Simulation summary

## B2(ads) on Al-terminated CuAl2(001), θ phase
rev-vdW-DF2 results
minimum bond length from adsorbed-species boron to surface aluminum: 2.11 Å
B–B bond length in the adsorbate: 1.54 Å